Computed values

## Cl-doped Σ13 (320)[001] symmetric tilt GB in fcc Cu, 1.45 solute atoms/nm²
r²SCAN results
remark: this method missed its lab check
segregation energy at the most stable site, relative to the most stable site in bulk Cu (negative = bound): -1.00 eV

## Mn diffusion along the coincidence interface of Cu(111) with Si-terminated 3C-SiC(111), periodic interface cell with 13:9 surface cells, 13.9° between the lattices, SiC strain -1.4% × -1.4%
RPBE results
remark: the same calculation in r2SCAN missed its lab check; an idealized interface
energy change on segregation from the lowest-energy site in bulk Cu (negative if energetically favourable): -0.30 eV